Relaxed structures from a DFT study of Nb on Pd's site in free-standing monolayer PdSe2 (pentagonal)

They can include metastable forms and reference structures, such as a clean host or a free molecule. Learned potentials proposed many of the starting structures, and made any amorphous part.

A slab (NbPd23Se48, charge +2, net moment 1 μB), relaxed in r2SCAN+rVV10:
72
Lattice="16.9274 11.692 0 -16.9274 11.692 0 0 0 18" pbc="T T F"
Se -14.218 9.99 7.728
Se -12.286 13.189 8.15
Se 4.472 18.825 8.236
Se 2.926 4.348 8.287
Se -1.226 1.336 8.495
Se 4.471 7.26 8.516
Se 2.814 10.165 8.543
Se 4.417 13.068 8.526
Se 2.758 15.971 8.484
Se -2.813 4.309 8.598
Se -1.237 7.238 8.569
Se -6.858 7.251 8.576
Se 14.056 10.117 8.643
Se -8.492 10.236 8.594
Se 10.079 13.079 8.612
Se 8.477 16.021 8.578
Se -1.237 18.935 8.592
Se 10.069 7.238 8.73
Se -2.845 10.18 8.658
Se 8.476 10.158 8.655
Se -1.249 13.097 8.715
Se -8.453 16.025 8.737
Se -2.859 15.992 8.709
Se -6.928 13.09 8.817
Pd -12.016 9.45 8.885
Pd 2.261 18.255 9.149
Pd -0.565 3.56 9.167
Pd 5.077 3.667 9.205
Pd 2.236 6.51 9.184
Pd 4.999 15.321 9.241
Pd -9.108 6.571 9.252
Pd 5.029 9.485 9.331
Nb -14.257 11.931 9.32
Pd 2.205 12.389 9.33
Pd -0.598 21.179 9.261
Pd -3.435 6.537 9.366
Pd -6.301 9.468 9.402
Pd -0.612 9.452 9.36
Pd 7.849 12.402 9.354
Pd 13.517 12.373 9.371
Pd -0.614 15.336 9.424
Pd 10.682 15.318 9.356
Se 1.721 2.696 9.545
Pd 7.838 6.564 9.457
Pd 10.682 9.475 9.457
Pd -9.177 12.43 9.461
Pd -3.463 12.395 9.479
Pd -6.268 15.314 9.539
Pd -3.428 18.234 9.456
Se 1.751 20.639 9.694
Se -9.869 8.802 9.902
Se -11.624 11.665 9.885
Se 5.588 17.577 9.934
Se 0.05 5.778 9.964
Se 1.623 8.721 10.027
Se -16.834 11.718 10.019
Se -4.022 2.921 10.114
Se -5.664 5.859 10.113
Se 5.58 5.873 10.108
Se -4.071 8.76 10.135
Se 5.619 11.721 10.091
Se 1.623 14.63 10.103
Se 7.203 14.643 10.055
Se 0.088 17.606 10.057
Se 7.224 8.806 10.175
Se 0.019 11.672 10.157
Se 11.291 11.723 10.159
Se -9.733 14.675 10.224
Se -4.03 20.467 10.232
Se -5.673 11.661 10.258
Se -4.038 14.621 10.272
Se -5.633 17.553 10.252

A slab (NbPd23Se48, charge +2, net moment 1 μB), relaxed in r2SCAN+rVV10:
72
Lattice="16.9274 11.692 0 -16.9274 11.692 0 0 0 18" pbc="T T F"
Se -12.878 13.371 7.43
Se -14.021 10.049 8.23
Se 2.616 4.45 8.495
Se 4.319 7.311 8.508
Se -8.504 15.97 8.521
Se 10.04 7.254 8.603
Se 2.839 15.971 8.638
Se 4.545 18.908 8.642
Se -1.225 18.968 8.599
Se 2.751 10.198 8.749
Se 8.471 10.198 8.722
Se 14.162 10.208 8.694
Se 4.431 13.078 8.744
Se -2.864 15.979 8.651
Se -1.087 1.443 8.831
Se -1.29 13.07 8.817
Pd 4.855 3.6 8.941
Se -7.027 13.007 8.854
Se 10.093 13.122 8.867
Se -1.231 7.234 9.024
Se -8.569 10.121 9.028
Se -2.883 10.127 8.953
Se 8.484 16.038 9.014
Se -2.742 4.32 9.062
Se -6.887 7.227 9.085
Pd 7.794 6.514 9.248
Nb -13.752 12.357 9.32
Pd 2.261 18.234 9.279
Pd -0.52 21.183 9.334
Pd 5.001 9.47 9.397
Pd 10.693 9.465 9.418
Pd -6.346 15.288 9.423
Pd -0.637 15.329 9.429
Pd -3.438 18.235 9.358
Pd 2.183 6.612 9.47
Pd -11.977 9.492 9.469
Pd 2.193 12.425 9.511
Pd 5.02 15.305 9.526
Pd -9.286 12.393 9.563
Pd -3.515 12.395 9.587
Pd 7.859 12.387 9.574
Pd 13.607 12.383 9.597
Pd -0.494 3.612 9.702
Pd -0.631 9.488 9.687
Pd 10.711 15.309 9.734
Pd -3.429 6.541 9.817
Pd -9.13 6.553 9.776
Pd -6.322 9.471 9.788
Se 5.538 5.772 9.857
Se -9.917 14.661 9.94
Se 1.715 20.501 9.938
Se -16.538 11.679 10.021
Se 1.878 2.898 10.148
Se 7.211 8.712 10.1
Se -5.677 17.535 10.088
Se 0.037 17.581 10.063
Se -4.006 20.454 10.144
Se -4.11 14.659 10.215
Se 1.592 14.677 10.205
Se 1.634 8.827 10.346
Se -0.015 11.745 10.322
Se 5.62 11.664 10.254
Se 11.353 11.653 10.258
Se 5.535 17.548 10.336
Se -5.737 11.741 10.42
Se 7.2 14.585 10.39
Se -3.989 2.87 10.478
Se 0.081 5.859 10.468
Se -9.851 8.785 10.505
Se -4.081 8.788 10.517
Se -11.623 11.763 10.497
Se -5.644 5.825 10.57

A slab (NbPd23Se48, net moment 1 μB), relaxed in r2SCAN+rVV10:
72
Lattice="16.9274 11.692 0 -16.9274 11.692 0 0 0 18" pbc="T T F"
Se -12.662 13.423 7.496
Se -14.044 10.045 8.239
Se 2.673 4.477 8.339
Se 4.377 7.338 8.52
Se -8.488 16.001 8.61
Se 4.495 18.891 8.646
Se 10.055 7.261 8.689
Se 2.769 10.202 8.741
Se 2.821 15.96 8.688
Se -1.224 18.946 8.708
Se -1.102 1.394 8.8
Se 8.48 10.199 8.758
Se 14.162 10.189 8.762
Se -1.283 13.072 8.839
Se 4.424 13.08 8.769
Se -2.858 15.989 8.753
Pd 4.915 3.704 8.865
Se -1.239 7.24 8.918
Se -2.872 10.15 8.918
Se -7.028 13.041 8.884
Se 10.091 13.117 8.865
Se -2.751 4.318 8.977
Se -6.895 7.238 9.028
Se -8.566 10.131 9.003
Se 8.484 16.033 8.966
Pd 7.809 6.545 9.347
Nb -13.733 12.293 9.277
Pd 2.203 6.611 9.371
Pd -11.974 9.466 9.447
Pd 5.01 9.495 9.426
Pd 2.241 18.213 9.364
Pd -0.528 21.166 9.421
Pd 10.694 9.474 9.491
Pd 2.193 12.414 9.531
Pd -6.338 15.302 9.509
Pd -0.636 15.318 9.512
Pd 5.019 15.304 9.534
Pd -3.438 18.234 9.471
Pd -0.493 3.598 9.569
Pd -0.627 9.48 9.635
Pd -9.281 12.397 9.575
Pd -3.507 12.396 9.611
Pd 7.862 12.398 9.586
Pd 13.594 12.385 9.599
Pd -9.128 6.55 9.724
Pd -3.426 6.542 9.732
Pd 10.707 15.313 9.698
Pd -6.322 9.472 9.75
Se 5.547 5.824 9.936
Se 1.876 2.903 9.958
Se -9.954 14.66 9.954
Se 1.71 20.478 10.016
Se -16.575 11.68 10.071
Se 7.209 8.744 10.17
Se -5.677 17.543 10.196
Se 0.035 17.56 10.182
Se -4.015 20.462 10.233
Se 0.099 5.836 10.323
Se 1.628 8.799 10.296
Se -0.011 11.719 10.34
Se 5.628 11.684 10.284
Se 11.348 11.677 10.296
Se -4.111 14.643 10.289
Se 1.593 14.649 10.263
Se 5.547 17.544 10.318
Se -3.987 2.891 10.428
Se -5.731 11.73 10.413
Se 7.207 14.603 10.385
Se -5.633 5.835 10.504
Se -9.849 8.772 10.467
Se -4.076 8.781 10.456
Se -11.585 11.709 10.483

A slab (NbPd23Se48, net moment 3 μB), relaxed in r2SCAN+rVV10:
72
Lattice="16.9274 11.692 0 -16.9274 11.692 0 0 0 18" pbc="T T F"
Se -14.218 10.038 7.89
Se -12.286 13.199 7.898
Se 2.86 4.371 8.123
Se 4.432 18.886 8.178
Se 4.467 7.277 8.303
Se 2.825 10.167 8.317
Se 2.803 15.951 8.263
Se -1.259 7.232 8.377
Se -8.501 10.192 8.425
Se -2.865 10.164 8.417
Se -1.261 13.086 8.397
Se 4.44 13.069 8.361
Se -1.263 18.946 8.434
Se -2.833 4.288 8.513
Se -6.881 7.244 8.487
Se 10.08 7.26 8.549
Se 8.484 10.182 8.532
Se -6.9 13.103 8.515
Se -8.448 16.039 8.477
Se -2.864 16.016 8.465
Se 8.474 16.017 8.502
Se -1.2 1.327 8.556
Se 14.097 10.178 8.596
Se 10.085 13.089 8.569
Pd 5.066 3.679 8.934
Pd -11.999 9.474 8.887
Pd 2.234 6.553 8.986
Pd 2.214 18.201 8.978
Pd -0.584 3.598 9.13
Pd -0.627 9.461 9.113
Pd 5.027 9.486 9.138
Pd 2.206 12.383 9.089
Pd -0.624 15.31 9.138
Pd 5.011 15.311 9.096
Pd -3.442 6.541 9.222
Pd -9.121 6.565 9.177
Pd 7.844 6.569 9.232
Pd -6.296 9.476 9.228
Pd -9.143 12.418 9.183
Pd -3.46 12.389 9.204
Pd -0.593 21.141 9.236
Pd 10.682 9.48 9.334
Nb -14.293 12.168 9.308
Pd 7.845 12.408 9.263
Pd -6.262 15.321 9.28
Pd 10.677 15.326 9.305
Pd -3.443 18.237 9.273
Pd 13.509 12.395 9.365
Se 1.701 2.853 9.594
Se -11.528 11.752 9.699
Se 1.691 20.46 9.687
Se 0.055 5.838 9.807
Se -9.836 8.81 9.833
Se 1.607 8.759 9.809
Se 1.609 14.614 9.838
Se 5.561 17.569 9.82
Se 5.587 5.864 9.866
Se 0 11.684 9.865
Se 5.602 11.71 9.941
Se -9.749 14.663 9.927
Se 0.038 17.538 9.854
Se -5.654 5.875 10.02
Se -4.061 8.78 9.951
Se 7.208 8.787 9.99
Se -5.669 11.696 9.998
Se -4.036 14.613 10.004
Se 7.194 14.642 9.973
Se -4.028 2.946 10.082
Se -16.766 11.63 10.077
Se 11.282 11.708 10.11
Se -5.65 17.54 10.059
Se -4.035 20.453 10.092

A slab (NbPd23Se48, charge +1), relaxed in r2SCAN+rVV10:
72
Lattice="16.9274 11.692 0 -16.9274 11.692 0 0 0 18" pbc="T T F"
Se -12.867 13.366 7.431
Se -14.026 10.046 8.229
Se 2.625 4.45 8.481
Se 4.319 7.313 8.502
Se -8.501 15.971 8.523
Se 10.039 7.261 8.617
Se 2.838 15.968 8.643
Se 4.545 18.905 8.644
Se -1.221 18.967 8.623
Se 2.756 10.195 8.735
Se 8.476 10.199 8.714
Se 14.166 10.205 8.724
Se 4.427 13.079 8.74
Se -2.86 15.985 8.666
Se -1.084 1.437 8.843
Se -1.286 13.069 8.804
Pd 4.86 3.598 8.941
Se -2.875 10.141 8.939
Se -7.03 13.011 8.865
Se 10.091 13.128 8.869
Se -1.238 7.235 8.994
Se -8.571 10.123 9.024
Se 8.487 16.04 9.011
Se -2.74 4.32 9.064
Se -6.891 7.23 9.081
Pd 7.795 6.517 9.252
Nb -13.753 12.35 9.318
Pd 2.264 18.232 9.29
Pd 5.004 9.471 9.391
Pd 10.693 9.469 9.435
Pd -6.345 15.29 9.432
Pd -0.637 15.327 9.441
Pd -3.435 18.236 9.38
Pd -0.515 21.182 9.36
Pd 2.181 6.611 9.451
Pd -11.978 9.492 9.463
Pd 2.192 12.421 9.503
Pd 5.021 15.305 9.523
Pd -9.285 12.396 9.577
Pd -3.51 12.401 9.591
Pd 7.859 12.389 9.57
Pd 13.608 12.383 9.61
Pd -0.49 3.614 9.695
Pd -0.63 9.489 9.667
Pd 10.708 15.312 9.743
Se 5.541 5.774 9.849
Pd -3.429 6.543 9.804
Pd -9.131 6.555 9.776
Pd -6.324 9.472 9.783
Se 1.722 20.498 9.947
Se -16.527 11.682 10.042
Se -9.917 14.666 9.951
Se 1.881 2.897 10.131
Se 7.211 8.719 10.108
Se -5.674 17.537 10.1
Se 0.047 17.576 10.085
Se 5.623 11.663 10.245
Se -4.113 14.66 10.223
Se 1.589 14.665 10.21
Se -4.014 20.453 10.167
Se 1.63 8.822 10.329
Se -0.013 11.744 10.328
Se 11.352 11.662 10.268
Se 5.539 17.542 10.338
Se -5.728 11.739 10.418
Se 7.197 14.588 10.396
Se -3.993 2.873 10.481
Se 0.077 5.868 10.453
Se -9.856 8.789 10.508
Se -4.081 8.792 10.498
Se -11.628 11.761 10.505
Se -5.639 5.833 10.569

A slab (NbPd23Se48, charge +1, net moment 2 μB), relaxed in r2SCAN+rVV10:
72
Lattice="16.9274 11.692 0 -16.9274 11.692 0 0 0 18" pbc="T T F"
Se -12.42 13.156 7.949
Se -14.183 10.099 8.038
Se 2.813 4.362 8.206
Se 4.424 7.272 8.293
Se 2.797 15.971 8.335
Se 4.44 18.873 8.253
Se 10.071 7.258 8.414
Se -8.469 10.185 8.423
Se 2.805 10.176 8.355
Se 8.469 10.183 8.424
Se 14.073 10.169 8.434
Se -1.251 13.075 8.43
Se 4.425 13.08 8.38
Se -8.441 16.032 8.362
Se -2.856 15.994 8.41
Se -1.244 18.922 8.35
Se -1.203 1.394 8.489
Se -2.819 4.308 8.544
Se -6.855 7.235 8.49
Se -1.248 7.236 8.452
Se -2.854 10.16 8.47
Se -6.883 13.076 8.492
Se 10.078 13.102 8.48
Se 8.473 16.02 8.486
Pd 5.042 3.658 8.921
Pd -11.967 9.458 8.926
Pd 2.215 18.217 9.047
Pd 2.216 6.556 9.063
Pd 7.843 6.56 9.122
Pd 5.024 9.48 9.115
Pd 2.202 12.394 9.139
Pd -0.628 15.311 9.148
Pd 5.014 15.314 9.135
Pd -0.624 21.14 9.107
Pd -0.584 3.616 9.21
Pd -9.097 6.563 9.19
Pd -6.278 9.471 9.246
Pd -0.621 9.466 9.184
Pd 10.675 9.476 9.203
Pd -9.12 12.426 9.162
Pd -3.459 12.393 9.225
Pd 7.849 12.402 9.199
Pd -6.266 15.318 9.201
Pd -3.442 18.233 9.165
Pd -3.441 6.545 9.274
Pd 13.512 12.388 9.258
Pd 10.679 15.322 9.273
Nb -14.258 12.213 9.533
Se -11.476 11.739 9.647
Se 1.696 2.87 9.731
Se 1.636 20.481 9.727
Se 5.601 5.854 9.807
Se -9.722 14.676 9.841
Se 0.037 5.859 9.92
Se -9.792 8.81 9.854
Se 1.618 8.772 9.877
Se 7.228 8.778 9.904
Se -16.825 11.645 9.888
Se -0.003 11.696 9.93
Se 5.62 11.698 9.916
Se 1.595 14.624 9.896
Se -5.655 17.552 9.936
Se 0.008 17.552 9.852
Se 5.596 17.559 9.877
Se -5.661 5.861 10.039
Se -4.057 8.781 10.005
Se -5.668 11.698 10.017
Se 11.282 11.696 9.989
Se -4.047 14.633 9.97
Se 7.212 14.626 9.959
Se -4.038 20.458 9.956
Se -4.037 2.916 10.051

A slab (NbPd23Se48, charge -1), relaxed in r2SCAN+rVV10:
72
Lattice="16.9274 11.692 0 -16.9274 11.692 0 0 0 18" pbc="T T F"
Se -12.486 13.513 7.43
Se -13.888 10.146 7.926
Se 2.734 4.502 8.258
Se 4.416 7.362 8.532
Se -8.466 16.017 8.701
Se -1.043 1.328 8.816
Se 10.084 7.255 8.788
Se 2.774 10.219 8.774
Se 8.502 10.206 8.786
Se 4.39 13.11 8.837
Se 4.329 18.925 8.756
Pd 4.958 3.757 8.872
Se -2.732 4.306 8.927
Se -1.233 7.246 8.887
Se 14.243 10.153 8.859
Se 10.102 13.114 8.86
Se 2.76 15.996 8.881
Se -6.913 7.254 9.007
Se -8.586 10.148 9.036
Se -2.864 10.168 8.969
Nb -13.647 12.209 9.05
Se -7.019 13.056 8.964
Se -1.279 13.082 8.988
Se -2.824 16.004 8.984
Se 8.479 16.045 8.951
Se -1.179 18.904 9.025
Pd 2.226 6.612 9.325
Pd 7.823 6.565 9.417
Pd -12.036 9.502 9.447
Pd 5.02 9.519 9.448
Pd -0.464 3.574 9.479
Pd 10.712 9.482 9.546
Pd -9.286 12.417 9.611
Pd 2.187 12.404 9.634
Pd 7.872 12.413 9.593
Pd 13.639 12.371 9.619
Pd -6.333 15.307 9.629
Pd 5 15.325 9.594
Pd -3.418 6.532 9.688
Pd -9.153 6.564 9.693
Pd -0.621 9.466 9.665
Pd -3.51 12.389 9.72
Pd 10.712 15.317 9.665
Pd -3.434 18.237 9.69
Pd 2.19 18.22 9.694
Pd -0.488 21.125 9.66
Se 1.9 2.869 9.787
Pd -6.337 9.47 9.768
Pd -0.625 15.302 9.761
Se 5.551 5.861 9.988
Se -16.406 11.637 10.041
Se -9.959 14.676 10.015
Se 0.125 5.805 10.239
Se 7.218 8.773 10.204
Se 1.638 8.773 10.293
Se 5.642 11.705 10.309
Se 11.377 11.693 10.301
Se -5.695 17.549 10.343
Se 5.538 17.574 10.333
Se -4.009 20.495 10.344
Se -3.97 2.895 10.386
Se -4.087 8.756 10.45
Se -11.609 11.728 10.442
Se -0.007 11.68 10.44
Se -4.126 14.622 10.445
Se 7.214 14.622 10.383
Se -5.629 5.836 10.457
Se -9.911 8.774 10.455
Se -5.745 11.711 10.481
Se 1.615 14.613 10.46
Se 0.019 17.516 10.54
Se 1.641 20.416 10.57

A slab (NbPd23Se48, charge -1, net moment 2 μB), relaxed in r2SCAN+rVV10:
72
Lattice="16.9274 11.692 0 -16.9274 11.692 0 0 0 18" pbc="T T F"
Se -12.7 13.442 7.452
Se -14.042 10.057 8.118
Se 2.655 4.476 8.281
Se 4.38 7.343 8.491
Se -8.473 16.012 8.564
Se 10.065 7.271 8.676
Se 2.771 10.21 8.741
Se -2.851 15.993 8.744
Se 2.842 15.967 8.746
Se -1.225 18.941 8.705
Se -1.102 1.379 8.831
Pd 4.913 3.725 8.798
Se 8.48 10.212 8.778
Se 14.151 10.198 8.778
Se -7.008 13.043 8.844
Se -1.27 13.072 8.819
Se 4.43 13.088 8.818
Se 4.477 18.914 8.758
Se -1.246 7.234 8.92
Se -2.871 10.142 8.911
Se 10.084 13.125 8.925
Se -2.758 4.311 9.011
Se -8.568 10.121 9.018
Se 8.479 16.028 9.046
Se -6.917 7.235 9.082
Nb -13.737 12.248 9.24
Pd 7.818 6.549 9.312
Pd 2.201 6.61 9.333
Pd 5.008 9.494 9.421
Pd 2.227 18.208 9.405
Pd -0.538 21.161 9.414
Pd 10.691 9.477 9.506
Pd -12.019 9.554 9.482
Pd -9.273 12.393 9.54
Pd 2.192 12.413 9.55
Pd -6.33 15.305 9.478
Pd -0.635 15.318 9.516
Pd -3.441 18.235 9.464
Pd -0.491 3.591 9.566
Pd -0.625 9.474 9.625
Pd -3.493 12.392 9.589
Pd 7.858 12.397 9.639
Pd 13.591 12.384 9.637
Pd 5.03 15.3 9.615
Pd -3.425 6.539 9.755
Pd -9.145 6.556 9.8
Pd -6.32 9.474 9.759
Pd 10.709 15.313 9.761
Se 1.883 2.901 9.914
Se 5.552 5.822 9.896
Se -9.969 14.653 9.861
Se 1.713 20.495 9.955
Se -16.57 11.658 10.095
Se 7.204 8.733 10.157
Se -5.68 17.543 10.183
Se 0.013 17.561 10.204
Se -4.02 20.456 10.238
Se 0.115 5.826 10.302
Se 1.63 8.79 10.281
Se -0.016 11.714 10.329
Se 5.623 11.668 10.316
Se 11.348 11.67 10.337
Se -4.109 14.639 10.267
Se 1.584 14.644 10.292
Se -5.721 11.741 10.382
Se 5.536 17.541 10.418
Se -3.979 2.89 10.476
Se -5.629 5.843 10.548
Se -9.871 8.794 10.483
Se -4.069 8.786 10.465
Se -11.63 11.809 10.496
Se 7.212 14.594 10.464

A slab (NbPd23Se48, charge -1, net moment 2 μB), relaxed in HSE06:
72
Lattice="17.0428 11.6918 0 -17.0428 11.6918 0 0 0 17" pbc="T T F"
Se -12.813 13.441 7
Se -14.17 10.048 7.607
Se 2.69 4.457 7.839
Se 4.4 7.333 8.031
Se -8.526 16.004 8.093
Se 10.122 7.263 8.189
Se -1.254 18.936 8.195
Pd 4.951 3.728 8.306
Se 2.8 10.203 8.27
Se 8.545 10.202 8.274
Se 14.245 10.196 8.289
Se -1.298 13.068 8.346
Se 4.441 13.084 8.322
Se -2.872 15.986 8.256
Se 2.872 15.97 8.262
Se 4.485 18.912 8.263
Se -1.118 1.367 8.368
Se -1.26 7.23 8.442
Se -2.882 10.142 8.441
Se -7.074 13.041 8.383
Se 10.148 13.118 8.416
Se -2.763 4.305 8.524
Se -8.604 10.126 8.549
Se 8.554 16.025 8.517
Se -6.96 7.24 8.57
Pd 7.872 6.547 8.814
Nb -13.826 12.234 8.776
Pd 2.217 6.606 8.853
Pd 5.044 9.493 8.919
Pd -3.471 18.234 8.948
Pd 2.238 18.215 8.875
Pd -0.551 21.164 8.891
Pd 10.761 9.474 8.99
Pd -12.108 9.591 8.972
Pd 2.203 12.413 9.043
Pd -6.376 15.304 8.985
Pd -0.647 15.32 9.003
Pd -0.496 3.584 9.08
Pd -0.632 9.475 9.129
Pd -9.336 12.398 9.071
Pd -3.525 12.394 9.1
Pd 7.914 12.397 9.103
Pd 13.673 12.385 9.131
Pd 5.069 15.298 9.09
Pd -3.448 6.537 9.246
Pd 10.782 15.313 9.229
Pd -9.191 6.554 9.26
Pd -6.355 9.477 9.261
Se 1.874 2.9 9.438
Se 5.61 5.826 9.391
Se -10.033 14.662 9.361
Se 1.723 20.523 9.37
Se 7.249 8.742 9.625
Se -16.716 11.644 9.617
Se -4.147 14.645 9.749
Se -5.71 17.547 9.658
Se 0.013 17.569 9.652
Se -4.061 20.459 9.703
Se 0.114 5.83 9.785
Se 1.624 8.793 9.766
Se -0.01 11.719 9.807
Se 5.677 11.678 9.772
Se 11.423 11.674 9.798
Se 1.579 14.65 9.753
Se -4.022 2.896 9.943
Se -4.104 8.781 9.946
Se -5.758 11.744 9.877
Se 7.264 14.601 9.898
Se 5.6 17.541 9.858
Se -5.666 5.847 9.998
Se -9.927 8.783 9.951
Se -11.695 11.833 10

A slab (NbPd23Se48, charge -2, net moment 1 μB), relaxed in r2SCAN+rVV10:
72
Lattice="16.9274 11.692 0 -16.9274 11.692 0 0 0 18" pbc="T T F"
Se -12.588 13.556 7.321
Se -13.721 10.104 7.642
Se 2.686 4.505 8.199
Se 4.403 7.365 8.512
Se -8.443 16.018 8.606
Se 10.095 7.25 8.725
Se -1.019 1.324 8.756
Pd 4.935 3.776 8.768
Se 14.261 10.141 8.778
Se 2.763 10.229 8.82
Se 8.499 10.21 8.752
Se 10.095 13.111 8.835
Se 4.29 18.923 8.824
Se -2.732 4.306 8.892
Se -1.225 7.248 8.898
Nb -13.668 12.101 8.91
Se -6.977 13.054 8.884
Se 4.378 13.121 8.903
Se -6.922 7.239 9.011
Se -8.572 10.121 8.978
Se -2.849 10.163 8.989
Se -1.253 13.083 9.045
Se -2.802 15.988 9.017
Se 2.754 16.02 9.008
Se 8.475 16.032 8.969
Se -1.162 18.867 9.044
Pd 2.217 6.608 9.312
Pd 7.834 6.556 9.341
Pd -0.464 3.568 9.444
Pd -12.038 9.522 9.385
Pd 5.017 9.514 9.444
Pd 10.716 9.477 9.485
Pd -9.269 12.395 9.486
Pd 7.874 12.405 9.592
Pd 13.663 12.356 9.555
Pd -6.324 15.304 9.575
Pd 10.718 15.301 9.649
Pd -0.489 21.106 9.617
Se 1.891 2.87 9.746
Pd -3.413 6.523 9.68
Pd -9.159 6.559 9.718
Pd -6.328 9.459 9.739
Pd -0.614 9.459 9.701
Pd -3.494 12.381 9.734
Pd 2.186 12.404 9.713
Pd 5.002 15.329 9.67
Pd -3.431 18.227 9.673
Se -9.979 14.647 9.839
Pd -0.618 15.3 9.845
Pd 2.174 18.251 9.807
Se 5.563 5.843 9.925
Se -16.31 11.572 9.889
Se 0.13 5.784 10.231
Se 7.222 8.752 10.152
Se 11.399 11.679 10.242
Se -3.955 2.874 10.339
Se 1.643 8.756 10.325
Se 5.654 11.688 10.327
Se -11.649 11.783 10.337
Se -5.703 17.55 10.298
Se -4.001 20.497 10.273
Se -5.621 5.82 10.446
Se -9.911 8.786 10.415
Se -5.746 11.71 10.432
Se -4.141 14.613 10.449
Se 7.228 14.608 10.408
Se 5.534 17.583 10.396
Se -4.086 8.744 10.454
Se -0.007 11.666 10.505
Se 1.612 14.606 10.569
Se -0.007 17.526 10.633
Se 1.593 20.457 10.679

A slab (NbPd23Se48, charge -2, net moment 1 μB), relaxed in r2SCAN+rVV10:
72
Lattice="16.9274 11.692 0 -16.9274 11.692 0 0 0 18" pbc="T T F"
Se 2.578 4.406 7.389
Se 4.305 7.272 7.389
Se 8.526 10.168 7.521
Se -0.888 1.462 7.65
Se -2.596 4.361 7.649
Se 10.073 7.231 7.617
Se 2.746 10.2 7.553
Se 4.403 13.13 7.582
Se 10.153 13.096 7.56
Se -8.57 15.937 7.639
Se -6.894 7.263 7.722
Se -2.818 10.17 7.721
Se -6.99 13.078 7.734
Se -1.245 13.095 7.728
Se 8.5 16.037 7.662
Se -1.129 7.241 7.795
Se -8.553 10.154 7.815
Se -2.813 16.023 7.801
Se 2.791 16.045 7.787
Se 14.402 10.141 7.986
Se -1.135 18.935 8.03
Se 4.312 19.007 7.958
Se -13.415 13.171 8.063
Pd 7.796 6.522 8.231
Pd 4.997 9.479 8.176
Pd 4.702 3.643 8.262
Pd 10.731 9.476 8.331
Pd 7.913 12.388 8.29
Pd 10.754 15.318 8.325
Pd -3.362 6.551 8.44
Pd 2.171 6.608 8.353
Se -14.316 10.271 8.407
Pd 2.212 12.409 8.396
Pd 13.721 12.391 8.436
Pd 5.037 15.316 8.421
Pd -9.092 6.547 8.5
Pd -6.291 9.473 8.491
Pd -0.595 9.497 8.502
Pd -9.223 12.379 8.499
Pd -3.472 12.392 8.462
Pd -6.346 15.302 8.454
Pd -0.621 15.284 8.582
Pd -3.423 18.234 8.56
Pd -0.477 3.668 8.684
Pd -11.986 9.497 8.806
Pd 2.183 18.186 8.778
Se 5.524 5.852 8.854
Se 7.19 8.752 8.93
Se -3.919 2.95 9.043
Se 5.676 11.678 8.984
Se 11.439 11.714 9.029
Nb 1.14 1.071 9.129
Se -5.59 5.827 9.133
Se -9.99 14.604 9.073
Se 7.274 14.586 9.102
Pd -0.536 21.031 9.149
Se -4.052 8.762 9.194
Se 1.658 8.845 9.193
Se -5.697 11.708 9.216
Se 0.014 11.718 9.219
Se -4.123 14.608 9.217
Se -5.698 17.542 9.172
Se -9.73 8.756 9.34
Se 1.625 14.588 9.27
Se 5.644 17.508 9.275
Se -4.054 20.475 9.254
Se 0.075 5.92 9.399
Se -11.37 11.729 9.452
Se -0.032 17.437 9.512
Se 1.661 20.297 9.844
Se 1.153 3.016 10.47
Se -0.055 22.951 10.611

A slab (NbPd23Se48, charge -2, net moment 3 μB), relaxed in r2SCAN+rVV10:
72
Lattice="16.9274 11.692 0 -16.9274 11.692 0 0 0 18" pbc="T T F"
Se -6.901 7.243 7.445
Se -0.877 1.324 7.468
Se -2.648 4.32 7.506
Se -8.539 10.156 7.491
Se -2.792 10.19 7.527
Se -6.928 13.114 7.53
Se 8.464 15.986 7.54
Se -1.111 7.255 7.644
Se 10.115 13.044 7.603
Se -8.524 16.005 7.641
Se 10.074 7.244 7.739
Se 8.499 10.144 7.706
Se -1.2 13.129 7.678
Se 4.415 13.073 7.725
Se 4.33 7.238 7.798
Se 2.793 10.154 7.775
Se -13.209 13.168 7.76
Se 2.793 16.001 7.777
Se -2.78 16.062 7.799
Se 4.303 18.956 7.767
Se 2.588 4.328 8.052
Se -14.334 10.223 8.138
Se 14.407 10.152 8.117
Se -1.134 18.977 8.105
Pd -3.374 6.548 8.203
Pd -6.292 9.469 8.2
Pd 10.724 15.307 8.224
Pd -9.092 6.543 8.272
Pd -9.157 12.367 8.256
Pd -3.447 12.395 8.313
Pd 4.836 3.611 8.438
Pd 7.828 6.528 8.436
Pd -0.629 9.506 8.434
Pd 7.896 12.384 8.418
Pd 13.695 12.406 8.433
Pd -6.301 15.306 8.387
Pd 5.042 15.305 8.434
Pd -11.971 9.479 8.517
Pd 5.023 9.462 8.498
Pd 10.731 9.477 8.464
Pd 2.207 12.388 8.506
Pd -0.523 3.561 8.552
Pd -0.601 15.305 8.585
Pd -3.413 18.241 8.635
Nb 1.244 0.893 8.745
Pd 2.143 6.603 8.678
Pd 2.207 18.181 8.708
Se -5.602 5.853 8.902
Se -4.072 8.769 8.948
Se -3.952 2.98 8.959
Se -9.708 8.776 9.041
Se -5.685 11.68 8.985
Se -9.828 14.546 9.034
Se -11.331 11.701 9.144
Se 11.426 11.732 9.11
Se -4.095 14.581 9.143
Se 7.294 14.631 9.117
Se 5.666 17.543 9.14
Se 5.62 5.791 9.18
Se 7.247 8.755 9.207
Se -0.042 11.723 9.216
Se 5.684 11.697 9.208
Se -5.672 17.509 9.234
Pd -0.49 21.074 9.203
Se -0.106 5.879 9.34
Se 1.544 8.856 9.349
Se 1.626 14.592 9.305
Se -4.05 20.468 9.372
Se 0.012 17.455 9.529
Se 1.76 20.33 9.737
Se 1.478 3.056 9.93
Se 0.205 23.046 10.555
